Calculated properties

the reaction CH3NH* → CH3N* + H* on Al-terminated Ni2Al3(10-11); rev-vdW-DF2; length of the breaking N-H bond in the transition state: 1.51 Å; abs(ν_imag) at the TS, rigid slab: 1255 1/cm; q_Bader(ads) at the TS: -1.91 e; ΔZPE‡ (forward): -0.23 eV